First-principles data

Formula & System & Theory & Remark & Result \\
\hline
Al segregant at the N-terminated Ir(111)/TiN(111) coincidence interface & most stable site, solute coverage 1 atom per 1.02 nm², 16:13 coincidence cell, 13.9° rotation, TiN strained 0.8% and 0.8% & r2SCAN & an idealized interface, with no sites tried inside the TiN & nearest N neighbour distance from the Al solute 1.89 Å; nearest Ir neighbour distance from the Al solute 2.52 Å; Bader charge of the Al solute 2.28 e; aluminum solute atomic volume from Voronoi analysis 15.6 Å3 \\
Al at the Cu(111)/TaN(0001) coincidence interface with N-terminated WC-type TaN & most stable site, solute coverage 1 atom per 0.66 nm², 4:3 coincidence cell, 30° rotation, TaN strained -0.6% and -0.6% & r2SCAN & an idealized interface, with no sites tried inside the TaN & nearest N neighbour distance from the Al solute 1.95 Å; nearest Cu neighbour distance from the Al solute 2.53 Å; Bader charge of the Al solute 2.09 e; atomic magnetic moment of the Al solute, Hirshfeld partitioning 0.00 μ_B; aluminum solute atomic volume from Voronoi analysis 10.7 Å3 \\